Computed values

| Formula | System | Functional | Remark | Thermochemical threshold E_th(0 K) [eV] |
|---|---|---|---|---|
| gas-phase dissociative ionization e⁻ + GeHEt3 → GeEt3 + H⁺ + 2 e⁻ | - | B2GP-PLYP-D3(BJ)//ωB97X-D3(BJ) | not checked against measurements | 17.13 |
| electron-induced dipolar dissociation of gaseous AlH2(AsH3) into H⁻ and AlH(AsH3)⁺ | - | r2SCAN-D4//ωB97X-D3(BJ) | not checked against measurements | 8.72 |
| gas-phase electron-impact dissociative ionization RuOI2 + e⁻ → O⁺ + RuI2 + 2e⁻ | - | r2SCAN-D4//ωB97X-D3(BJ) | not checked against measurements; a ground state's spin is unsure | 18.45 |
| dissociative electron attachment to gas-phase PFCl2 yielding PCl2⁻ + F | - | B2GP-PLYP-D3(BJ)//ωB97X-D3(BJ) | not checked against measurements | 3.38 |
| gas-phase electron–SiF2(OSiH3) collision process yielding the SiF(OSiH3)⁺ fragment ion, a neutral F atom and 2 free electrons | - | B2GP-PLYP-D3(BJ)//ωB97X-D3(BJ) | not checked against measurements | 13.95 |
| the gas-phase ion-pair formation e⁻ + TaCl2(OH) → TaCl(OH)⁺ + Cl⁻ + e⁻ | - | B2GP-PLYP-D3(BJ)//ωB97X-D3(BJ) | not checked against measurements; a ground state's spin is unsure | 8.65 |
| gas-phase dissociative electron attachment e⁻ + nBu → nPr + CH2⁻ | parent molecule: butyl radical | CCSD(T)//ωB97X-D3(BJ) | not checked against measurements | 3.53 |
| gas-phase ion-pair formation e⁻ + Et2S → CH3CH2SCH2CH2⁺ (rearranged) + H⁻ + e⁻ | parent molecule: diethyl sulfide | r2SCAN-D4//ωB97X-D3(BJ) | not checked against measurements | 9.53 |
| gas-phase electron-impact dissociative ionization TaHCl2 + e⁻ → Cl⁺ + TaHCl + 2e⁻ | - | B2GP-PLYP-D3(BJ)//ωB97X-D3(BJ) | not checked against measurements; a ground state's spin is unsure | 18.22 |
| dissociative electron attachment to gas-phase BHCl2 yielding BHCl⁻ + Cl | - | CCSD(T)//ωB97X-D3(BJ) | not checked against measurements | 4.46 |
| gas-phase dissociative electron attachment e⁻ + SiMe(NH2)3 → SiMe(NH2)2⁻ + NH2 | - | B2GP-PLYP-D3(BJ)//ωB97X-D3(BJ) | not checked against measurements | 4.04 |
| gas-phase dissociative ionization e⁻ + CuCl(SMe2) → CuCl⁺ + Me2S + 2 e⁻ | - | B2GP-PLYP-D3(BJ)//ωB97X-D3(BJ) | not checked against measurements | 12.01 |